First-principles data

compound	space group	functional	result
HoSbTe3	#160	r2SCAN+D4	layer exfoliation energy 19.6 meV Å⁻²
SrRh2Sb2	P4/nmm	r2SCAN+rVV10	mass density 8.17 g/cc; formation energy ΔE_cp relative to the most competing phases -16 meV per atom; cohesive energy of the solid 4.62 eV/atom; density of states at the Fermi energy 0.49 per eV per atom